Simulation summary

1. otherwise H-passivated Si(001)-2×1 surface, reaction Si2H6(g) → Si2H5* + H* (dissociative adsorption) at neighbouring atoms of two dimers in one row (bare Si and bare Si), 2.36 nm² slab cell: RPBE//r2SCAN+rVV10 (remark: not checked against measurements) E_ads of the unreacted molecule (negative = bound) 0.11 eV, overall reaction energy, from the separated reactants to the product -1.94 eV